Simulation summary

According to DFT (PBEsol), Ag2SnTe3 (Cmc21) has an enthalpy of formation of -0.07 eV/atom. At the DFT (PBEsol) level, CuAg4Zn4 (I4/mmm, tetragonal) (cell parameters taken from AuAg4Zn4) shows a compression modulus of 91 GPa. According to r2SCAN meta-GGA, NaBeAs (P63/mmc) has a static dielectric constant ε0 of 10.9. According to r2SCAN meta-GGA, Pd4AuAgSn4 (Pm, monoclinic) has a near-Fermi-level density of states (DOS, window half-width ≈ 0.2 eV) of 0.325 states/eV per atom, a polycrystalline shear modulus in the Voigt-Reuss-Hill approximation of 25.82 GPa, a Young's modulus (Voigt–Reuss–Hill average) of 72.02 GPa, a VRH Poisson's ratio of 0.395, a speed of sound (longitudinal, polycrystalline) of 3.798 km s⁻¹ and a shear sound speed (polycrystalline) of 1.585 km s⁻¹.